DFT results

DD-PBE0 on HSE06 geometries run on monoclinic ZrO2 in P21/c, interstitial Zr, charge +1, spin 1/2, about C1 symmetry, nucleus: Zr with 7 O at 2.06 to 2.33 Å and 1 Zr at 2.57 Å, 2.57 Å from the atom with the most spin (remark: not checked against measurements) finished: e²qQ/h (⁹¹Zr) = 47.2 MHz